DFT results

monoclinic Pb3Ca2O8 (C2/m, no. 12), at p = 15 GPa; SOGGA11-X; computed direct gap E_g,dir: 4.917 eV
tetragonal Al4Ga2P3As3 (P-4m2, no. 115); M06-2X; computed direct gap E_g,dir: 4.189 eV
spinel CdAl2O4 (Fd-3m), +3% shear strain between [110] and [001]; evGW0@r2SCAN; computed direct gap E_g,dir: 5.027 eV
monoclinic Sc3KCs2Te6 (C2/m, no. 12); HISS; computed direct gap E_g,dir: 2.571 eV
CoSbS (P213); hybrid DFT (HSE06); computed direct gap E_g,dir: 1.577 eV [measured: CoSbS (Pbca): band gap = 0.69 eV (undoped, from high-temperature resistivity, Arrhenius fit of resistivity)]
tetragonal SnAl4SiSe2 (I-4, no. 82); DD-RSH-CAM; computed direct gap E_g,dir: 1.717 eV
rhombohedral KN3 (R-3m, no. 166); GW (G₀W₀@HSE06); computed direct gap E_g,dir: 7.664 eV
tetragonal TaPO5 (P4/nmm, no. 129), cell parameters taken from TaSbO5; DFT (PBEsol); computed direct gap E_g,dir: 3.010 eV
orthorhombic ThSeF2 (Pmmn, no. 59), cell parameters taken from ThSF2; hybrid DFT (HSE06); computed direct gap E_g,dir: 3.490 eV
rhombohedral HgMgS2 (R-3m, no. 166), biaxial ε_∥ = +1%, (0001) plane; DFT (r2SCAN); computed direct gap E_g,dir: 2.498 eV
rhombohedral Ca4As2ClI (R-3m, no. 166); r2SCANh+SOC; computed direct gap E_g,dir: 2.490 eV
orthorhombic Mg2Ca2AsS2Cl (Imm2, no. 44); DFT (r2SCAN); computed direct gap E_g,dir: 2.294 eV